We ran r²SCAN+rVV10, from the optical spectrum on Lu2BiThO4 (P4/mmm) and found that its ħω_p (Drude) is 4.08 eV.